In$_{2}$PSb (space group P$\bar{4}$m2, no. 115), under an applied pressure of 4.5 GPa
functional: optB88-vdW
computed E$_{gap}$: 0.00 eV

Nb$_{3}$WS$_{6}$ (space group R3, no. 146)
functional: PET-OMAD-S (machine-learned potential)
elastic tensor component C$_{44}$: 123.8 GPa
VRH Poisson's ratio: 0.259
longitudinal sound speed in the polycrystalline material: 6.130 km/s
isotropic aggregate V$_{S}$: 3.494 km/s
Debye temperature from elastic constants: 448.4 K

CdZnSe$_{2}$ (space group P3m1, no. 156), ε$_{biax}$ = -3.6% in the (0001) plane, all other strains zero
functional: Stillinger-Weber (force field)
lowest ω$_{opt}$(Γ) (< 0 if imaginary): 77.73 cm-1

HfMgTi$_{2}$P$_{2}$ (space group I4mm, no. 107)
functional: vdW-DF-C09
formation energy per atom: -0.87 eV atom⁻¹

HfGeO$_{4}$ (space group C2/m, no. 12)
functional: HSE
computed E$_{gap}$: 5.40 eV

BeCd$_{3}$S$_{2}$Se$_{2}$ (space group R3m, no. 160), lattice fixed to that of BeZn$_{3}$S$_{2}$Se$_{2}$
functional: HSE
computed E$_{gap}$: 2.54 eV

WCoNi$_{6}$ (space group Fmmm, no. 69)
functional: HISS
magnetization M: 0.87 Bohr magnetons per atom

4H-ZnS, uniaxial [1$\bar{1}$00] strain of -2%
functional: PET-MAD-S 1.6 (machine-learned potential)
strain energy: 2.267 meV atom⁻¹
applied uniaxial stress (σ > 0 for tension): -1.843 GPa

Pt$_{7}$Al (space group Fm$\bar{3}$m, no. 225), under an applied pressure of 6 GPa
functional: r²SCAN
unit cell dimension a: 7.781 Å
volumetric mass density: 19.63 g/cm3
nearest-neighbor distance averaged over all atoms: 2.751 Å
smallest first-neighbour distance of platinum: 2.751 Å
longest Pt bond length in the first coordination shell: 2.751 Å
volume change: -2.175 %

Ga$_{5}$Al$_{2}$P$_{4}$Sb$_{3}$ (space group R3m, no. 160), (10$\bar{1}$0) plane strained biaxially by +1.2%
functional: PET-OMAD-S (machine-learned potential)
strain energy: 2.522 meV atom⁻¹
average in-plane stress (tensile positive): 1.417 GPa

Mn$_{2}$Co$_{3}$Au$_{3}$ (space group Pmmm, no. 47)
functional: GGA-PBEsol
lowest ω$_{opt}$(Γ) (< 0 if imaginary): 77.76 cm-1

C$_{14}$H$_{8}$Se$_{2}$ (space group Pbca, no. 61), under an applied pressure of 4 GPa
functional: HISS
computed E$_{g}$ (direct): 3.039 eV
orientationally averaged effective hole mass (harmonic average): 0.918 m0

Ru$_{6}$Pt$_{6}$CuNi$_{3}$ (space group Fmm2, no. 42)
functional: SevenNet-l3i5 (machine-learned potential)
Hill shear modulus: 61.90 GPa
VRH-averaged elastic modulus E: 171.8 GPa
VRH Poisson's ratio: 0.388
longitudinal sound speed in the polycrystalline material: 4.735 km/s
isotropic aggregate V$_{S}$: 2.027 km/s
Debye temperature from elastic constants: 283.7 K

Ti$_{2}$Te (space group P6$_{3}$/mmc, no. 194)
functional: HSE
mean atomic volume: 19.7 Å³/atom

Pb4H8N2S2 (space group C2/c)
functional: DFT-LDA
remark: doubtful: it includes the strain energy of another functional's geometry
formation energy per atom: -0.03 eV atom⁻¹

PtNi$_{2}$CuTi$_{4}$ (space group P4mm, no. 99)
functional: HSE
formation energy per atom: -0.36 eV atom⁻¹